SnTi2 [Cmcm, orthorhombic] by r2SCAN meta-GGA → NN Ti–Sn separation 2.86 angstrom
Ba3Cu2 [P4/mbm, tetragonal] by r2SCAN meta-GGA → dNN(Cu–Cu) 2.45 angstrom, NN Ba–Cu separation 3.41 angstrom
SrGeBi [Cmcm] by r²SCAN+rVV10 → dNN(Ge–Ge) 2.56 angstrom, NN Sr–Ge separation 3.25 angstrom, dNN(Bi–Bi) 3.28 angstrom
ZnSnSbAs [Cc] by r²SCAN+rVV10 → NN Zn–As separation 2.45 angstrom, NN Sn–As separation 2.63 angstrom, NN Zn–Sb separation 2.63 angstrom
Bi4InLa2 [P-4m2, tetragonal] by r²SCAN+rVV10 → NN In–Bi separation 2.97 angstrom, dNN(Bi–Bi) 3.25 angstrom, NN La–Bi separation 3.40 angstrom
Ca5FSb3 [I4/mcm, tetragonal] by r²SCAN+rVV10 → NN Ca–F separation 2.32 angstrom, NN Ca–Sb separation 3.05 angstrom
BiNi6Sc12 [Im-3, cubic] by r2SCAN meta-GGA → dNN(Ni–Ni) 2.37 angstrom, NN Sc–Ni separation 2.41 angstrom, NN Sc–Bi separation 3.24 angstrom
Cl6CuKOs [C2, monoclinic] by r²SCAN+rVV10 → NN Os–Cl separation 2.32 angstrom, NN Cu–Cl separation 2.35 angstrom, NN K–Cl separation 3.05 angstrom
Cs2TeI6 [Fm-3m] by r²SCAN+rVV10 → NN Te–I separation 2.94 angstrom, NN Cs–I separation 4.13 angstrom
AsPt5Si [P4/mmm, tetragonal] by r2SCAN meta-GGA → NN Pt–Si separation 2.44 angstrom, NN Pt–As separation 2.76 angstrom
PSc4Se2Si [P2/m, monoclinic] by r2SCAN meta-GGA → NN Sc–P separation 2.64 angstrom, NN Sc–Si separation 2.65 angstrom, NN Sc–Se separation 2.78 angstrom
BaZnBe2O4 [P-62c] by r2SCAN meta-GGA → NN Be–O separation 1.62 angstrom, NN Zn–O separation 1.87 angstrom, NN Ba–O separation 2.77 angstrom